Calculated properties

rev-vdW-DF2 gives PbGeMo2Te6 (R3) an energy of formation of 0.04 eV/atom.
MACE-MPA-0 (machine-learned potential) predicts that Mn₂Co₂₁B₆ (Fm3̄m, #225) has an energy of formation of -0.17 eV/atom.